Calculated properties

Task: estimate the r²SCAN+rVV10 result for one Nb atom on free-standing graphene with a six-atom hole (one ring) whose 6 rim atoms each carry one H (where it lands).
Answer: atoms-in-molecules (AIM) charge on Nb 0.88 e, Hirshfeld atomic spin moment, Nb 2.78 μB, total magnetisation 3 μB and minimum Nb–C distance 2.28 angstrom